First-principles data

Compound	Space group	System	Theory	Remark	Result
Si(100)-p(2×2) (clean, buckled dimers)	-	C atom (in CH3; bonded to 3 H, and to Si of the surface) of reacted SiMe3(OMe) (split into C3H9OSi (on Si) and CH3 (on Si)), surface concentration Γ = 0.85 nm⁻²	r2SCAN on r2SCAN+rVV10 geometries	other products may be lower	Bader charge of C (ground state) -0.67 e; Bader charge of C (with the core hole, counting its charge) -1.43 e; adsorbate's gain of Bader electrons with the core hole (which overstates the charge transfer) 0.27
amorphous phase of InGaZnO<sub>4</sub> (270 K/ps quench)	-	O atom (bonded to 3 In and 1 Zn; 3.20 Å from the defect) at an O vacancy (charge +2; the missing O was bonded to 3 In; nearest metals In at 2.3 Å, In at 2.5 Å, In at 2.7 Å, In at 3.2 Å and Ga at 3.5 Å)	r2SCAN	not checked against measurements; a learned potential made the glass; without the cell's charged background, about 0.2 eV higher per unit of positive charge; with the core hole its sign may differ	initial-state O 1s binding-energy shift (relative to its element's mean in the defect-free film) -0.13 eV; initial-state O 1s binding-energy shift (relative to the same atom without the defect) -0.26 eV
Pd impurity in the bcc-Mo Σ3(110) twist GB	-	one segregated atom for every 0.84 nm² of boundary	r2SCAN	not checked against measurements	free-surface segregation energy from a substitutional site in bulk Mo (negative if bound) (solute at its most stable site on either fracture surface) -1.32 eV
alpha-quartz SiO<sub>2</sub>	No. 154	complex formed by oxygen-site fluorine and oxygen-site fluorine (FO–FO), charge -1, spin 1/2, about C1 symmetry, nucleus: Si with 4 O at 1.58 to 1.63 Å, 3.14 Å from the atom with the most spin	HSE06	this charge is never the stable one; the isotropic part lacks core polarization	isotropic ²⁹Si hyperfine coupling a -28.7 MHz; axial ²⁹Si hyperfine coupling b (A∥ = a + 2b) -1.76 MHz
a-SiO<sub>2</sub> on a-InGaZnO<sub>4</sub> (model 2)	-	model's only O atom bonded to one Ga, one In and one Si in the amorphous SiO2 in a stack	PBEsol on HSE06 geometries	atoms' shifts narrowly missed their lab check; one small model of the interface; includes this model's interface dipole	initial-state O 1s binding-energy shift (relative to the mean line inside the amorphous InGaZnO4) -0.20 eV
amorphous In-Ga-Zn oxide (In:Ga:Zn = 1:1:2)	-	Zn atom (bonded to 4 O; 3.90 Å from the defect) at an O vacancy holding one H (charge +1; as H on metal; the missing O was bonded to 2 In and 2 Zn; nearest metals Zn at 1.9 Å, In at 2.1 Å, In at 2.5 Å, Zn at 3.0 Å and Ga at 3.4 Å)	LAK on r2SCAN geometries	such values missed their lab check; a learned potential made the glass	quadrupole coupling C_Q of ⁶⁷Zn -5.7 MHz
T-phase (P42/nmc) HfO<sub>2</sub> (100) film with 8 layers of metal ions and vacuum on both sides	-	indexed with a = 3.6 Å, b = 3.6 Å, c = 5.2 Å, coverage of 3 HCl per 37 Å² on each surface	r2SCAN+rVV10	the same calculation in HSE06 missed its lab check; some molecules are loosely bound and turn easily; sensitive to the arrangement of H; the k-mesh can miss a band edge	ionisation energy (from the bulk band edge, mean of both faces) 8.43 eV
gaseous SO2Br2	-	name: dibromodioxosulfur	CCSD(T)//ωB97X-D3(BJ)	not checked against measurements	vertical ionization energy 11.31 eV; adiabatic ionization energy 11.00 eV; vertical electron affinity 1.59 eV; adiabatic electron affinity 3.09 eV; anion vertical detachment energy 4.10 eV
W	No. 229	exchange of a solute Al atom with a neighboring W vacancy, jump vector (0.5, 0.5, 0.5) in fractional coordinates, jump length 2.74 Å	r2SCAN	not checked against measurements	energy barrier 0.69 eV
a-InGaZnO (In:Ga:Zn = 2:1:2)	-	O atom (bonded to 3 In at 2.05 to 2.15 Å), quenched sample no. 3, free of defects	LAK on r2SCAN geometries	such values missed their lab check; a learned potential made the glass	quadrupole coupling C_Q of ¹⁷O 5.28 MHz
gaseous Fe(CO)3(N2)	-	name: tricarbonyl(dinitrogen)iron	r2SCAN-D4//ωB97X-D3(BJ)	not checked against measurements; a ground state's spin is unsure	adiabatic ionization energy 7.88 eV
the 180° domain wall on (10-10) in wurtzite GaP	-	the zigzag inversion boundary IDB*, at +3% biaxial strain across the polar axis	r2SCAN+rVV10	-	mean bond length of Ga (inside a domain) 2.394 Å; mean bond length of Ga (at the wall) 2.392 Å; mean bond length of Ga (at the moving wall's transition state) 2.377 Å
beta-Si<sub>3</sub>N<sub>4</sub>	No. 176	complex formed by a missing nitrogen atom and antisite silicon on the nitrogen sublattice (VN–SiN), at N sites with 3 Si neighbors (average 1.73 Å) and 3 Si neighbors (average 1.74 Å), spin moment 1 μB in the +1 charge state and 0 μB in the 0 charge state, with the 0 charge state in a metastable structure	r2SCAN	-	mass-weighted displacement ΔQ between the charge states (+1/0) 1.53 amu^½ Å; largest displacement of an atom between the charge states (+1/0) 0.20 Å
amorphous indium gallium oxide with an atomic In:Ga ratio of 1:1	-	hydroxyl's O at interstitial H (charge +1)	LAK ΔSCF on r2SCAN geometries	a learned potential made the glass; without the cell's charged background, about 0.2 eV higher per unit of positive charge; some sites include a lasting rearrangement of the glass	core-level O 1s binding-energy shift (relative to its element's mean in the defect-free film, mean over the 4 sites where it's bonded to 1 In and 1 Ga) 1.23 eV
a single Mo adatom on two layers of pseudomorphic Pd on Ru(0001)	-	-	RPBE	the same calculation in r2SCAN+rVV10 missed its lab check on metal adatoms; functionals disagree on its spin; the added element's arrangement is assumed	adsorption energy from the free atom (negative if bound) -2.853 eV
dissociative ionization of gaseous SiH<sub>3</sub>I into SiH<sub>2</sub>I + H⁺ + 2 e⁻ by electron impact	-	-	CCSD(T)//ωB97X-D3(BJ)	not checked against measurements	thermochemical threshold energy at 0 K 17.41 eV